First-principles data

Compound & Case & Theory & Remark & Result \\
\hline
Si(111) covered by 1 ML F (one per top Si atom) & etch step (*Si)3Si• + CH3Cl(g) → (*Si)3SiCl + CH3(g) (the dangling bond taking Cl from CH3Cl), surface unit cell of 1.15 nm² & HSE06-D3(BJ)//r2SCAN+rVV10 & not checked against measurements & pre-reaction adsorption energy, negative for a bound state -0.35 eV; E$_{rxn}$, isolated reactants to isolated products -0.40 eV; final-state energy before desorption, relative to the separated reactants -0.51 eV; ΔE$_{des}$ of the gaseous product 0.11 eV \\
SiO$_2$(101) surface (α-cristobalite) bearing 4.9 OH/nm² as single silanols & reaction O-AlEt2* + NH3 → O-AlEt(NH2)* + C2H6 (co-reactant's ligand exchange; following O-H* + AlEt3 → O-AlEt2* + C2H6; the grafted Al is bonded to one O and one OH of the surface), surface cell area 1.63 nm² & rev-vdW-DF2//r2SCAN+rVV10 & not checked against measurements & adsorption energy prior to reaction, negative for binding -0.99 eV; energy of reaction between isolated reactants and isolated products -0.58 eV; overall reaction energy at the best site found, separated reactants to separated products -1.30 eV; product-complex energy relative to the separated reactants (products adsorbed, not yet desorbed) -0.83 eV; energy of desorption of the gaseous product 0.25 eV \\